First-principles data

HSE06 predicts that Se4 Te2 W2 Zr1 [No. 156] (remark: doubtful: it includes the strain energy of another functional's geometry) has an E$_{f}$ of -0.6 eV per atom.